Relaxed structures from a DFT study of an N vacancy near the interface of Al2SiO5 on GaN(0001)

They can include metastable forms and reference structures, such as a clean host or a free molecule. Learned potentials proposed many of the starting structures, and made any amorphous part.

A periodic cell (Al60Ga150H8N149O152Si30, charge +1), relaxed in HSE06:
549
Lattice="11.037 11.47 0 -11.92 11.47 0 0.5053 -0.5656 23.5528" pbc="T T T"
N -4.228 8.572 0.03
N 7.217 8.612 0.048
N -10.464 10.141 0.038
N 0.478 1.667 0.075
N 2.702 3.973 0.108
N -3.39 5.54 0.089
N -1.172 7.833 0.076
N 0.989 10.142 0.052
N -2.092 10.865 0.079
N 9.383 10.876 0.082
N -8.325 12.397 0.052
N 3.137 12.406 0.05
N 0.02 13.151 0.081
N 2.258 15.444 0.102
N -3.894 17.04 0.074
N -1.641 19.328 0.073
Ga 3.599 7.528 0.183
Ga -7.825 7.561 0.507
Ga -5.598 9.831 0.544
Ga -3.455 12.194 0.494
Ga 8.019 12.196 0.511
Ga -6.523 12.938 0.509
Ga 4.937 12.976 0.509
Ga -4.364 15.201 0.544
Ga -1.602 6 0.639
Ga -4.774 6.812 0.635
Ga 5.839 9.838 0.593
Ga -8.64 10.56 0.589
Ga 2.791 10.586 0.636
Ga -1.254 14.485 0.646
Ga 7.136 15.199 0.561
Ga 4.071 15.993 0.588
Ga 0.978 16.779 0.639
Ga -2.061 17.482 0.616
Ga -0.783 3.003 0.665
Ga 1.43 5.296 0.669
Ga 0.582 8.349 0.691
Ga -2.541 9.073 0.719
Ga -11.8 11.377 0.72
Ga -0.342 11.395 0.727
Ga -9.665 13.658 0.713
Ga 1.794 13.681 0.707
Ga -7.448 15.961 0.715
Ga -5.212 18.332 0.714
Ga 0.149 19.811 0.661
Ga -2.988 20.56 0.73
N 4.854 6.369 0.83
N -3.873 3.736 2.524
N -7.85 7.567 2.514
N 5.801 9.837 2.549
N -5.612 9.863 2.516
N -3.438 12.154 2.478
N 8.019 12.151 2.488
N -6.506 12.887 2.488
N 4.955 12.911 2.485
N -4.315 15.206 2.52
N -0.774 2.997 2.605
N 1.485 5.351 2.608
N -1.637 6.039 2.584
N -4.743 6.799 2.586
N 0.593 8.335 2.609
N -2.513 9.091 2.635
N -8.71 10.613 2.551
N 2.758 10.606 2.579
N -11.82 11.379 2.635
N -0.343 11.382 2.64
N -9.63 13.658 2.631
N 1.856 13.66 2.627
N -1.23 14.453 2.592
N 4.079 15.967 2.555
N 0.998 16.767 2.585
N -2.079 17.507 2.569
N 0.124 19.807 2.59
N -2.971 20.582 2.64
N -7.418 15.873 2.666
N -5.102 18.296 2.66
Ga 4.983 6.26 3.005
Ga -2.562 2.468 3.182
Ga -0.304 4.791 3.233
Ga -3.423 5.52 3.194
Ga -6.527 6.291 3.168
Ga -1.184 7.814 3.247
Ga -4.308 8.583 3.205
Ga 7.171 8.607 3.246
Ga 4.016 9.249 3.22
Ga -7.383 9.338 3.171
Ga -10.465 10.116 3.234
Ga -2.124 10.893 3.228
Ga 9.356 10.902 3.228
Ga -5.189 11.635 3.169
Ga 6.255 11.638 3.179
Ga -8.264 12.389 3.201
Ga 3.208 12.393 3.214
Ga -3.003 13.933 3.177
Ga -6.058 14.653 3.203
Ga 5.398 14.697 3.171
Ga 2.319 15.469 3.199
Ga -0.764 16.238 3.213
Ga -3.837 16.975 3.217
Ga 1.456 18.538 3.223
Ga -1.644 19.288 3.229
Ga 0.53 1.697 3.258
Ga 2.74 3.981 3.251
Ga 2.012 7.142 3.26
Ga 0.999 10.125 3.256
Ga 0.087 13.176 3.254
N -2.549 2.464 5.134
N -3.423 5.523 5.148
N -6.524 6.29 5.127
N 4.941 6.3 5.059
N -7.396 9.349 5.135
N -5.19 11.643 5.13
N 6.278 11.652 5.134
N -2.988 13.927 5.132
N 5.398 14.699 5.127
N 0.54 1.695 5.199
N 2.733 3.984 5.19
N -0.326 4.763 5.171
N 1.878 7.069 5.203
N -1.201 7.83 5.187
N -4.311 8.588 5.155
N 7.161 8.607 5.182
N 4.07 9.354 5.175
N -10.485 10.122 5.18
N 0.989 10.125 5.196
N -2.109 10.886 5.173
N 9.367 10.893 5.17
N -8.281 12.399 5.158
N 3.192 12.401 5.165
N 0.1 13.166 5.197
N -6.068 14.685 5.152
N 2.309 15.459 5.155
N -0.77 16.229 5.158
N -3.859 16.982 5.163
N 1.436 18.534 5.168
N -1.651 19.299 5.173
Ga 4.52 4.52 5.739
Ga 6.699 6.795 5.735
Ga 0.097 -0.09 5.824
Ga 2.314 2.2 5.819
Ga -0.786 2.978 5.791
Ga -3.876 3.736 5.77
Ga 1.436 5.279 5.81
Ga -1.656 6.039 5.785
Ga -4.765 6.8 5.769
Ga -7.829 7.566 5.787
Ga 3.661 7.558 5.801
Ga 0.561 8.346 5.84
Ga -2.549 9.098 5.801
Ga 8.932 9.102 5.799
Ga -5.638 9.861 5.785
Ga 5.829 9.872 5.802
Ga -8.715 10.614 5.811
Ga 2.753 10.623 5.836
Ga -0.346 11.384 5.835
Ga -3.433 12.156 5.795
Ga 8.042 12.161 5.793
Ga -6.518 12.912 5.785
Ga 4.953 12.927 5.784
Ga 1.872 13.682 5.813
Ga -1.228 14.449 5.787
Ga -4.309 15.197 5.78
Ga 4.075 15.982 5.771
Ga 0.997 16.744 5.787
Ga -2.094 17.507 5.78
Ga 0.119 19.809 5.812
N -0.782 2.976 7.741
N -3.877 3.734 7.723
N 4.503 4.513 7.706
N -1.649 6.041 7.726
N -4.772 6.8 7.722
N 6.697 6.795 7.696
N -7.832 7.561 7.731
N 3.646 7.562 7.746
N 8.928 9.097 7.746
N -5.645 9.867 7.738
N -3.423 12.158 7.744
N 8.05 12.161 7.741
N -6.531 12.922 7.73
N 4.939 12.934 7.73
N -1.223 14.448 7.737
N -4.314 15.199 7.727
N 4.064 15.983 7.724
N 0.995 16.746 7.734
N -2.089 17.509 7.718
N 0.083 -0.092 7.786
N 2.305 2.197 7.782
N 1.434 5.278 7.755
N 0.564 8.361 7.791
N -2.548 9.094 7.755
N 5.822 9.874 7.751
N -8.729 10.61 7.776
N 2.743 10.619 7.796
N -0.352 11.377 7.797
N 1.863 13.676 7.781
N 0.123 19.823 7.762
Ga -3.429 5.534 8.309
Ga 7.15 8.575 8.345
Ga 6.272 11.67 8.348
Ga -6.098 14.718 8.343
Ga -0.766 16.231 8.349
Ga -3.874 17.006 8.292
Ga -1.649 19.295 8.35
Ga 0.525 1.695 8.391
Ga -2.544 2.474 8.374
Ga 2.755 4.001 8.378
Ga -0.33 4.76 8.357
Ga -6.534 6.282 8.396
Ga 4.944 6.278 8.387
Ga 1.889 7.063 8.39
Ga -1.207 7.826 8.372
Ga -4.323 8.582 8.371
Ga -7.399 9.322 8.408
Ga 4.066 9.329 8.425
Ga -10.497 10.133 8.439
Ga -2.128 10.872 8.421
Ga 9.343 10.871 8.414
Ga -5.198 11.658 8.351
Ga -8.275 12.389 8.394
Ga 3.197 12.397 8.413
Ga 0.081 13.17 8.393
Ga -2.981 13.942 8.375
Ga 5.38 14.72 8.363
Ga 2.31 15.478 8.386
Ga 1.448 18.529 8.374
Ga 0.986 10.141 8.481
N -3.409 5.546 10.236
N -3.856 17.018 10.219
N -2.531 2.491 10.338
N -0.319 4.752 10.306
N 4.928 6.256 10.345
N 1.886 7.059 10.325
N -1.18 7.812 10.313
N -4.337 8.574 10.316
N 7.135 8.563 10.286
N -5.201 11.687 10.28
N 6.263 11.7 10.272
N -2.972 13.964 10.335
N -6.108 14.734 10.291
N 5.371 14.737 10.31
N -0.755 16.23 10.298
N 1.449 18.53 10.307
N -1.625 19.286 10.283
N 0.509 1.689 10.362
N 2.731 3.99 10.354
N -6.542 6.261 10.356
N -7.4 9.295 10.355
N 4.061 9.301 10.378
N -10.522 10.167 10.443
N -2.167 10.868 10.392
N 9.297 10.863 10.389
N -8.272 12.383 10.361
N 3.192 12.391 10.382
N 0.058 13.166 10.358
N 2.293 15.48 10.354
N 0.971 10.171 10.498
Ga -4.327 15.266 10.838
Ga -2.098 17.512 10.827
Ga 2.298 2.187 10.886
Ga -3.884 3.795 10.857
Ga 1.427 5.297 10.937
Ga -1.654 6.036 10.852
Ga -4.763 6.778 10.888
Ga 6.708 6.774 10.872
Ga -5.639 9.885 10.925
Ga 5.839 9.88 10.879
Ga -6.506 12.938 10.918
Ga 4.956 12.941 10.939
Ga 1.84 13.681 10.883
Ga 0.986 16.779 10.95
Ga 0.127 19.792 10.916
Ga -0.777 3.002 10.965
Ga 4.494 4.5 11.012
Ga 0.572 8.325 10.953
Ga -2.568 9.034 11.004
Ga 8.9 9.02 10.981
Ga -8.687 10.581 11.017
Ga 11.031 11.401 11.023
Ga -3.472 12.189 10.961
Ga 7.991 12.187 10.96
Ga -1.222 14.485 10.97
Ga 4.051 15.979 11.032
Ga -7.848 7.527 11.095
Ga 3.635 7.522 11.096
Ga 2.81 10.598 11.111
Ga -0.441 11.413 11.05
H -2.433 8.78 12.508
H -2.901 20.168 12.475
O 5.996 10.309 12.597
O -3.91 3.83 12.707
O -1.69 5.661 12.699
O -4.625 6.412 12.676
O -5.536 10.326 12.655
O 1.777 13.566 12.744
O -4.348 15.3 12.69
O -2.144 17.162 12.67
O -5.112 17.86 12.659
O 0.462 19.664 12.734
O 2.277 1.967 12.765
O 1.168 5.468 12.832
O 0.912 8.181 12.785
O -8.317 10.371 12.795
O -3.575 12.539 12.837
O 7.886 12.553 12.836
O -6.437 13.301 12.779
O 5.001 13.298 12.802
O 0.727 16.95 12.845
O -0.426 0.377 12.88
O -0.34 3.151 12.874
O 4.132 4.139 12.872
O 3.536 7.087 12.877
O 3.271 10.47 12.887
O -0.857 11.85 12.906
O -0.822 14.648 12.873
O 3.703 15.638 12.901
O 3.098 18.565 12.874
Al -4.784 13.74 13.41
Al 6.656 13.737 13.416
Al 0.613 1.748 13.485
Al -0.335 4.828 13.472
Al -3.287 5.433 13.507
Al 0.153 13.26 13.508
Al -0.799 16.329 13.466
Al -3.736 16.911 13.479
Al -8.019 13.673 13.587
Al 3.405 13.722 13.594
Al 2.086 6.718 13.737
Al 1.696 18.145 13.783
Al -2.433 11.635 13.902
Al 9.044 11.65 13.878
O 8.119 10.093 14.026
Si -5.08 10.059 14.143
O -3.397 10.093 14.091
Si 6.431 10.067 14.085
Si 0.5 8.843 14.211
Si 0.041 20.299 14.15
Al -5.129 7.037 14.276
Al 6.306 7.022 14.257
O -10.327 10.303 14.341
Si -8.745 10.731 14.263
Si 4.196 4.767 14.385
O 1.309 10.212 14.45
Si 2.839 10.82 14.379
Si 3.816 16.247 14.427
O -1.032 8.924 14.53
O -1.478 20.271 14.497
O -3.36 7.037 14.629
O -5.57 8.622 14.648
O 5.937 8.637 14.628
O -8.168 12.22 14.64
O -3.843 18.489 14.595
O 2.995 12.388 14.656
O 5.478 5.589 14.814
O -3.143 15.959 14.835
O 5.105 17.068 14.826
O -2.719 4.486 14.884
Al -2.691 8.642 14.938
Al 8.777 8.609 14.851
O 2.882 5.532 15.043
O 0.885 1.685 15.147
O 1.109 7.553 15.087
O 6.011 11.19 15.131
O -4.816 13.815 15.093
O 6.695 13.873 15.091
O -7.963 14.723 15.084
O 3.635 14.738 15.122
O 2.49 16.992 15.078
O 0.732 19.083 15.072
O -5.526 11.152 15.219
O 0.31 13.179 15.177
O -0.73 16.794 15.224
O -0.266 5.229 15.252
O -2.235 12.189 15.493
O 9.347 12.212 15.458
O -8.163 10.132 15.706
O 3.534 10.304 15.835
Si -1.686 4.744 16.013
Si -2.15 16.275 15.996
Al -6.885 11.472 16.176
Al 0.073 6.777 16.443
O 8.619 9.22 16.427
Al -0.337 18.259 16.408
Al 1.022 0.755 16.528
O -2.946 9.149 16.533
Al 5.147 11.129 16.616
Al 0.597 12.333 16.587
Si -5.233 13.922 16.59
Si 6.226 13.928 16.575
Al 3.167 13.873 16.715
O -1.35 3.345 16.826
O 4.864 13.006 16.816
O -6.716 13.174 16.807
Al -8.444 13.997 16.751
O 1.794 3.505 16.941
Al 2.746 5.121 16.866
O -10.762 10.52 16.885
O 0.756 10.612 16.889
O -1.802 14.951 16.851
O 1.301 14.986 16.93
Al 2.315 16.502 16.942
O -2.246 17.647 16.897
O -1.737 6.09 16.959
Al 9.041 12.826 16.994
Al -2.519 12.593 17.09
O -9.223 12.401 17.171
O -5.274 15.397 17.186
O 6.125 15.369 17.235
Al -8.91 10.518 17.322
O 2.234 12.474 17.302
O 1.457 6.203 17.414
O -0.287 8.181 17.416
Al 2.649 10.679 17.384
O 1.027 17.675 17.395
O 3.895 6.759 17.518
O 7.341 13.111 17.529
O -0.792 19.592 17.454
O 6.755 6.885 17.552
O -4.19 13.092 17.61
Al 0.249 3.211 17.663
O 3.975 4.024 17.673
O 6.541 10.196 17.731
Al -0.245 14.748 17.671
O 3.529 15.324 17.748
O 3.453 18.013 17.659
Si 8.137 9.73 17.821
O -0.143 1.375 17.856
O -4.748 6.804 17.863
O -7.254 10.758 17.912
O -0.637 12.886 17.887
Si 0.405 9.463 17.989
Si -3.217 9.568 18.026
Si -0.09 20.862 18.022
O 2.04 9.095 18.196
O 4.214 10.847 18.194
O -2.439 11.121 18.244
O 8.935 11.213 18.211
Al -3.456 18.27 18.155
O 1.551 20.499 18.221
Al -2.999 6.668 18.263
Si 5.343 7.055 18.266
O -4.712 10.009 18.3
Al 2.43 7.372 18.39
Si -6.193 6.829 18.544
Al -6.388 15.61 18.476
Al 2.001 18.768 18.456
Al 5.067 15.505 18.608
O 8.411 8.483 18.83
O -2.749 8.291 18.916
Al -6.21 9.894 19.033
O -0.121 4.066 19.121
O -0.57 15.649 19.129
O 5.027 8.364 19.169
Al 5.464 10.133 19.188
O -0.171 10.237 19.248
O -0.7 21.675 19.232
O -2.618 5.229 19.259
O 5.395 5.722 19.311
O -6.72 8.212 19.272
Al 10.304 11.643 19.257
Al -1.117 11.663 19.292
O -3.084 16.862 19.265
Al 7.118 13.211 19.392
O -2.717 14.111 19.437
O -2.268 2.498 19.456
Al -4.382 13.473 19.482
Si -1.66 4.039 19.648
O -5.833 14.449 19.647
Si -2.111 15.65 19.645
O 4.874 17.001 19.572
O 5.766 14.276 19.654
O 2.234 6.927 20
O 6.676 11.561 19.967
O 1.644 18.442 20.064
O -4.298 11.986 20.427
O -0.779 0.904 20.916
O -6.023 10.12 20.865
O -1.221 12.443 20.911
Al 5.558 6.063 21.017
O 5.336 10.077 21.059
O 1.436 2.569 21.338
O -1.29 3.801 21.277
O 2.393 4.705 21.315
O -5.123 7.495 21.288
O 6.332 7.566 21.328
O -8.502 9.134 21.333
O 2.898 9.076 21.345
O -10.178 11.11 21.301
O 1.273 11.12 21.345
O 7.243 13.46 21.348
O 0.997 14.061 21.333
O -1.742 15.355 21.272
O 1.906 16.213 21.33
O -2.515 18.807 21.32
O -2.053 7.176 21.352
O -3.394 9.759 21.352
O 8.031 9.87 21.361
O 4.18 14.105 21.427
O -4.234 14.195 21.382
Al -5.825 5.88 21.524
O 0.428 6.051 21.468
Si 2.315 6.332 21.483
Al -6.834 8.491 21.474
O 0.245 8.629 21.456
Si -4.606 10.796 21.454
Si 6.756 10.825 21.487
Al -2.521 13.698 21.502
O -7.348 13.848 21.46
Si 5.811 14.418 21.524
O 6.259 15.962 21.505
O -0.121 17.525 21.496
Si 1.982 17.84 21.512
O 3.612 18.193 21.532
O -0.171 20.124 21.461
Al -2.022 2.14 21.554
Al 0.508 4.197 21.617
O 4.043 6.736 21.649
Al 4.566 8.562 21.568
Si -5.836 14.51 21.648
Al 0.044 15.726 21.592
Al -3.519 8.061 21.676
Al 7.939 8.159 21.709
Al 0.839 0.993 21.777
Al 3.088 3.17 21.822
Si -9.928 9.612 21.817
Si 1.496 9.616 21.836
Al 0.378 12.503 21.782
Al 2.622 14.692 21.811
O -5.99 16.11 21.798
Si -0.571 7.298 21.886
Si -1.026 18.806 21.874
H -2.923 4.997 22.624
H -1.594 10.224 22.615
H 9.893 10.238 22.618
H 3.584 11.836 22.585
H -7.856 11.868 22.586
H -3.387 16.499 22.609
N -4.719 11.103 23.245
N 6.726 11.132 23.263
N -2.001 1.932 23.443
N 2.266 6.523 23.363
N -2.476 13.407 23.408
N 5.881 14.166 23.424
N 1.88 18.008 23.381
N 0.229 4.178 23.535
N -5.996 5.721 23.531
N -6.817 8.769 23.45
N 4.606 8.78 23.505
N -5.654 14.173 23.49
N -0.234 15.655 23.528
